DFT (PBEsol) gives Nb2Co3Ru (R-3m) a single-crystal elastic constant C33 of 429.0 GPa, a single-crystal elastic constant C44 of 110.6 GPa, a max. Γ phonon freq. (computed cell) of 357.4 1/cm, a ν (Hill average) of 0.307, an isotropic aggregate V_P of 6.525 km/s and a polycrystalline transverse sound velocity of 3.442 km/s.
DFT (PBEsol) gives Cu2InAlS2Te2 (P1, triclinic) a calculated energy gap of 0.59 eV.
HSE06 hybrid DFT predicts that MgZnSe2 (Cmmm, orthorhombic) (superlattice with 1/1 periodicity) has a mass per unit volume of 3.968 g/cm3, a ⟨d_NN⟩ of 2.492 angstrom, an a-axis lattice constant of 9.890 angstrom, a lattice constant b of 10.12 angstrom, a c-axis lattice parameter of 4.143 angstrom and an average nearest-neighbor distance around Mg (CN = 4) of 2.567 angstrom.
optPBE-vdW predicts that Pd2Te (P6_3/mmc, hexagonal) has a mean atomic volume of 20.3 Å3/atom.